Computed values

At the RPBE//rev-vdW-DF2 level, scission of chemisorbed SiH2CH3 into adsorbed SiHCH3 and adsorbed H on CsCl-type RuSi(110) with Ru/Si termination shows an activation energy from the adsorbed reactant of 0.66 eV.

According to r2SCAN, interstitial Ti in monoclinic HfO2 (space group P21/c) (charge +4, atom: O with 1 Ti at 1.83 Å and 3 Hf at 2.22 to 2.26 Å, 1.8 Å from the defect) has a ground-state Bader charge of O of -1.23 e and a defect-induced change in the Bader charge on oxygen of 0.06 e.

At the harmonic transition-state theory on rev-vdW-DF2 level, the reaction CH2CHCHC* → CHCHCHC* + H* on Si-terminated C49-TiSi2(021) (axes a < c < b) (remark: this method missed its lab check on barriers) shows a log10 of the forward rate constant in s⁻¹ at 200 °C of 5.2, a log10 of the forward rate constant in s⁻¹ at 300 °C of 6.6, a log10 of the forward rate constant in s⁻¹ at 400 °C of 7.6 and a log10(k_rev/s⁻¹) at 300 °C, per site at unit coverages of 6.1.

At the r2SCAN+rVV10//rev-vdW-DF2 level, the reaction Ru(chd)(CO)3* → Ru(cyclo[CH2CHCHCHCHCH])(CO)3* + H* on Ru(10-15) (chd: 1,3-cyclohexadiene) (remark: the same calculation in rev-vdW-DF2 missed its lab check; the barrier may be far too high, as the path may not begin at the reactant's lowest pose; it probably has a faster way to split) shows an activation energy from the adsorbed reactant of 0.79 eV and a transition-state energy referenced to the vapour-phase reactant of -3.94 eV.

According to PBEsol, W (space group Im-3m) (remark: not checked against measurements) has a specific Sharvin conductance, (001) plane of 0.989 ×10¹⁵ S/m², a specific Sharvin conductance, (110) plane of 0.910 ×10¹⁵ S/m², a specific Sharvin conductance, (111) plane of 0.956 ×10¹⁵ S/m² and a ⟨G/A⟩ in the ballistic limit, averaged over all plane normals of 0.953 ×10¹⁵ S/m².

At the PBEsol level, silicon-site carbon (C_Si) in CaSi (space group No. 63) (remark: not checked against measurements) shows a formation energy relative to the most stable C site in the extreme Ca-rich limit, where a native defect has zero formation energy of 0.00 eV, a formation energy relative to the most stable C site in the extreme Si-rich limit, where a native defect has zero formation energy of 1.28 eV and a formation energy relative to the most stable C site, at the midpoint of the chemical potential range of 0.01 eV.

According to rev-vdW-DF2, the reaction CCCHCHCHCHCHO* → CCCHCHCHCHCO* + H* on Cu(111) (remark: this method missed its lab check) has an activation energy from the adsorbed reactant of 1.34 eV.

According to r2SCAN, aluminum-site carbon paired with aluminum-site hafnium (C_Al–Hf_Al) in sapphire (Al2O3) (C3 geometry, q = +2) has an interatomic distance d_C–O from the defect C, averaged over 3 adjacent O atoms of 1.298 Å and a net spin magnetic moment of 0 μB.

According to ωB97X-D3(BJ), the transition state of the gas-phase protolysis TiCl4 + HI → TiCl3I + HCl (singlet path) has an absolute frequency of the imaginary mode of 567 cm⁻¹ and a sum of Hirshfeld atomic charges Σq over the fragment from reactant 1 of -0.04 e.

According to dielectric-dependent range-separated hybrid r2SCAN, F_S in free-standing monolayer GaS (remark: such values missed their lab check) has a transition level ε(+1/0) measured from the VBM of 2.24 eV, a transition level ε(+1/0) measured down from the CBM of 2.05 eV, a position of the +1/0 defect transition level relative to E_vac of -5.09 eV, a transition level ε(0/−1) measured from the VBM of 2.83 eV, a transition level ε(0/−1) measured down from the CBM of 1.46 eV and a position of the 0/-1 defect transition level relative to E_vac of -4.51 eV.

According to transition-state theory with Eckart tunneling on r2SCAN-D4//ωB97X-D3(BJ), the gas-phase reaction Al(CH3)3 + HOSiH2OSiH2OH → Al(OSiH2OSiH2OH)(CH3)2 + CH4 (path: proton relay through the neighboring OH; second reactant: a molecular model of a pair of neighbouring silanols; surface modeled: silica) (remark: not checked against measurements; the direct proton transfer may be lower; overstated, as the saddle lies below the reactants) has a log10 of the bimolecular rate constant in cm³/(molecule·s) at 100 °C (high-pressure limit) of -9.8, a log10 of the bimolecular rate constant in cm³/(molecule·s) at 200 °C (high-pressure limit) of -10.9, a log10 of the bimolecular rate constant in cm³/(molecule·s) at 300 °C (high-pressure limit) of -11.6 and a log10 of the bimolecular rate constant in cm³/(molecule·s) at 400 °C (high-pressure limit) of -12.2.

At the RPBE-D3//r2SCAN+rVV10 level, adsorbed SiH3 on hydroxylated anatase-TiO2(001), 4.7 terminal OH/nm² (associative (non-dissociative) adsorption at 0.78 nm⁻²) (remark: not checked against measurements; a self-trapped state could be lower; the gap nearly closes, so it's sensitive to the cell and method; the real surface's reconstruction is left out; a bond of the surface opens) shows a binding energy to the surface (negative if bound) of -2.43 eV.

According to RPBE//r2SCAN+rVV10, the reaction InCH3(g) → InCH3* (adsorption of a growth species) on H-passivated InP(001) 2×2 surface (one H on each dimer, 1.39 nm² cell) (remark: not checked against measurements) has an adsorption energy (negative if bound) of -0.23 eV.

According to HSE06-D3(BJ)//r2SCAN+rVV10, the etch step (*O)(*Si)(*SiF)SiF + HF(g) → (*O)(*SiF)SiF2 + *SiH (HF breaking the Si-Si back bond; O inserted in one of its back bonds) on F-terminated Si(100)-(2×1) (one F per dimer atom) (1.18 nm² slab model) (remark: not checked against measurements) has a pre-reaction adsorption energy (negative = favorable) of -0.36 eV and a reaction energy ΔE_r (product relative to isolated reactants) of -1.25 eV.

At the r2SCAN level, planar-constrained hexagonal h-GaN with 33.3% of the cations replaced by La (no applied stress, one SQS realization with cell contents Ga32La16N48) (remark: not checked against measurements) shows a cell parameter a of 3.579 Å and a c of 5.436 Å.

According to r2SCAN, vacancy-mediated copper diffusion in NTa (space group No. 187) (replacing nitrogen, with a nitrogen-site vacancy as its partner) (remark: not checked against measurements; activation energies built on it missed their lab check) has a migration barrier within the (001) plane of 3.42 eV, an upper bound on the 3D migration barrier of 5.75 eV and a highest transition-state energy among the impurity hops, referenced to the ground-state impurity–vacancy complex of 0.65 eV.

At the r2SCAN-D4//ωB97X-D3(BJ) level, the dissociative attachment process e + AlOCl2 → O + AlCl2⁻ in the gas phase (remark: not checked against measurements) shows a thermodynamic threshold energy at 0 K of 2.50 eV.

According to B2GP-PLYP-D3(BJ)//ωB97X-D3(BJ), the gas-phase dissociative electron attachment e⁻ + HfCp(OH) → Hf(OH) + Cp⁻ (remark: not checked against measurements) has a thermodynamic threshold energy at 0 K of 2.59 eV.

At the r2SCAN level, an extra Ca atom in organosilicate glass (SiCOH) with CH2 as a quarter of its bridges (charge: +2, configurational average over supercells) (remark: not checked against measurements; the glass is a bond-switching model) shows an E_m (10 Å, from lowest-energy site) of 1.54 eV.

At the r2SCAN+rVV10 on r2SCAN geometries level, amorphous Nb2O5 with one added Na atom (charge: +1, configurational average over supercells) (remark: not checked against measurements; a learned potential made the glass) shows an E_m (10 Å, from lowest-energy site) of 1.39 eV.

At the optB88-vdW//rev-vdW-DF2 level, the elementary step Cu(CF3C(O)CC(CF3)O)* ⟶ Cu* + CF3C(O)CC(CF3)O* on Al-terminated θ-phase CuAl2(001) (remark: this method puts whole depositions too far uphill; the surface itself rearranges) shows a ΔE_rxn (species adsorbed separately) of -0.38 eV.

At the r2SCAN level, an In atom (bonded to 6 O; 3.77 Å from the defect) at interstitial H (charge +1; as a hydroxyl; nearest metals Ga at 2.3 Å, Zn at 2.4 Å, Ga at 2.7 Å, Zn at 2.9 Å and Ga at 3.6 Å) in amorphous indium gallium zinc oxide with an atomic ratio of In:Ga:Zn = 1:1:2 (remark: not checked against measurements; a learned potential made the glass; without the cell's charged background, about 0.2 eV higher per unit of positive charge; with the core hole its sign may differ) shows an initial-state In 1s core-level shift (CLS) from the mean In binding energy in the defect-free film of 0.28 eV and an In 1s binding energy shift in the initial-state approximation, relative to the same atom without the defect of 0.08 eV.

According to PBEsol, Ce-alloyed polar Pca2₁ Hf0.5Zr0.5O2 with Ce on 6.25% of cation sites (biaxially strained (+2%) (111) film, single Hf15Zr15Ce2O64 SQS, coherent polarization reversal by exchange of the polar and nonpolar spacer layers) (remark: not checked against measurements) has a relative energy of the reversed state (initial state = 0, dopants not redistributed) of 0.3 meV per formula unit and a P_sp (half the switching charge along c) of 46.9 μC/cm².

According to r2SCAN+rVV10, wurtzite Al0.75Sc0.25N:Zr with 6.25% cation-site substitution and 2.08% of cation sites vacant for charge compensation ((0001) film, biaxial strain ε = -1%, one Al32Sc12Zr3N48 quasirandom cell, no domain walls) (remark: this method missed its lab check) has an effective thin-film piezoelectric coefficient d33,f (substrate-clamped, along the surface normal) of 10.78 pm/V.

At the r2SCAN+rVV10 level, SiMe3(OEt) adsorbed on dried amorphous SiO2, with strained, exposed Si and 1.4 free OH per nm² (associative (non-dissociative) adsorption at 0.69 nm⁻²) (remark: one small patch, and a learned potential made the glass; the surface is metastable, as it has a lower form) shows a shortest O-Si bond length between adsorbate and surface of 1.81 Å, a maximum change in Si–O bond length upon adsorption of 0.096 Å, a maximum change in C–O bond length upon adsorption of 0.070 Å and a maximum change in Si–C bond length upon adsorption of -0.018 Å.

According to r2SCAN, the bcc W(110) / FeB-type TiSi(010) junction (listed from the bottom up, matched at 9:2 surface cells, strained by up to 2.5%, each crystal's close-packed rows turned from the last one's by 4°) (remark: an idealized interface) has an interplanar distance across the W/TiSi interface (W lower, TiSi upper) of 2.19 Å, a d_min(W–Si) across the lower W/upper TiSi interface of 2.48 Å and a d_min(W–Ti) across the lower W/upper TiSi interface of 2.57 Å.

At the r2SCAN level, an O atom (bonded to 1 In, 2 Ga and 1 Zn at 1.91 to 2.34 Å) in amorphous InGaZnO4 generated with a cooling rate of 270 K/ps (defect-free, melt-quenched sample 4) (remark: such values missed their lab check; a learned potential made the glass) shows a nuclear quadrupole coupling constant C_Q of ¹⁷O of 2.33 MHz and an EFG asymmetry parameter η of 0.79.

At the optB88-vdW//rev-vdW-DF2 level, the elementary step TiCl4* + AlI2* → AlClI2* + TiCl3* on Al-terminated Al3Ti(110) (remark: the same calculation in rev-vdW-DF2 missed its lab check; the saddle has no imaginary mode on a rigid slab; the program warned about an electronic state) shows a barrier height from the separately adsorbed reactants of 0.45 eV.

According to rev-vdW-DF2, the reaction CH3N(C)CH2CCH2* → CH3N(C)CH2CCH* + H* on Ni(111) (remark: this method missed its lab check) has an activation energy from the adsorbed reactant of 0.20 eV.

According to rev-vdW-DF2, fluorine atom adsorbed on the clean (100) facet of TiN (adsorbate loading of 0.86 per nm²) (remark: the same calculation in r2SCAN+rVV10 missed its lab check) has a binding energy to the surface (negative if bound) of -5.53 eV and an adsorption energy using one-half the total energy of free F2 as the zero of -4.35 eV.

According to r2SCAN, the nearest metal to an H on metal at an O vacancy holding two H (charge +2) in amorphous Ga2O3 (remark: such values missed their lab check; a learned potential made the glass) has a mean abs(C_Q) of ⁷¹Ga for 4 sites with Ga as that atom of 17.0 MHz, a smallest magnitude of the ⁷¹Ga quadrupole coupling constant C_Q over 4 sites where the metal is Ga of 11.5 MHz, an upper end of the range of unsigned ⁷¹Ga quadrupole couplings C_Q at 4 such gallium sites of 27.8 MHz and a ⁷¹Ga NMR C_Q magnitude spread (1σ, 4 sites where that atom is Ga) of 7.3 MHz.

According to r2SCAN, an extra H atom in amorphous Pd80Si20 (in one cell, at the most stable site, with nearby atoms Pd 1.78, Pd 1.81, Pd 1.85, Pd 1.87 Å away) (remark: a learned potential made the glass) has a lowest of the three H vibrational frequencies with host atoms fixed of 681 cm⁻¹, a H vibrational frequency (host atoms fixed, middle of three modes) of 851 cm⁻¹ and a H vib. freq. (highest of 3, fixed host) of 1114 cm⁻¹.